Calculated properties

## clean Co(0001) surface, C atom (bonded to 2 H, O and C) of intact adsorbed BuOH, surface coverage 1.19 nm⁻²
r2SCAN+rVV10 results
minimum C–H bond length: 1.09 Å
distance from C to its farthest bonded H neighbor: 1.10 Å
bonded C–O distance: 1.45 Å
C-C bond distance: 1.51 Å
height relative to the topmost heavy atom of the surface before adsorption: 3.2 Å

## clean hexagonal La₂O₃(0001), C atom (bonded to 3 H and N; one of 2 alike) of intact adsorbed SiMe3(NMe2), surface coverage 0.83 nm⁻²
r2SCAN+rVV10 results
minimum C–H bond length: 1.09 Å
distance from C to its farthest bonded H neighbor: 1.10 Å
bonded C–N distance: 1.47 Å
height relative to the topmost heavy atom of the surface before adsorption: 2.7 Å

## bare monoclinic HfO2(-111), C atom (in C8H24N4Ta; bonded to 3 H and N; one of 8 alike) of the adsorbed product of the step Ta(NMe2)5 → Ta(NMe2)4* + NMe2*, coverage 0.76 per nm²
r2SCAN+rVV10 results
remark: the product may have lower forms
minimum C–H bond length: 1.09 Å
distance from C to its farthest bonded H neighbor: 1.10 Å
bonded C–N distance: 1.47 Å
height relative to the topmost heavy atom of the surface before adsorption: 2.0 Å